{"formula": "solid Zr(C17H33N2Si2)(Me) (C17H33N2Si2 has SMILES CC(C)(C)[N-][Si](C)(C)c1ccc[c-]1[Si](C)(C)[N-]C(C)(C)C)", "case": "molecular crystal, space group P21/c, 4 formula units per primitive cell", "xc": "r2SCAN-D4//rev-vdW-DF2", "remark": "the same calculation in rev-vdW-DF2 missed its lab check on differences between like compounds", "static sublimation energy without vibrational contributions [kJ/mol]": 107.7, "enthalpy of sublimation at 298 K, estimated as the static sublimation energy minus 2RT [kJ/mol]": 102.8, "D4 term of the sublimation energy excluding zero-point and thermal effects [kJ/mol]": 79.0}
{"formula": "diamond cubic Si", "case": "substitutional germanium impurity neighboring a lattice vacancy, charge -1, spin 3/2, about C3v symmetry, nucleus: Si with 4 Si at 2.36 to 2.37 Å, 3.94 Å from the atom with the most spin, mean of 6 alike", "xc": "DD-PBE0 on HSE06 geometries", "remark": "the ground state is unsure", "Voronoi spin population of the atom [electrons]": 0.034}